LaSO(110) surface in #64, 5.4 Å thick film by r2SCAN+D3(BJ) -> E_vac − E_VBM 4.15 eV
rock-salt ScP(001) surface, 8.0 Å thick film by BLYP -> D(E) averaged from about 0.2 eV below to about 0.2 eV above E_F 0.103 states/eV per atom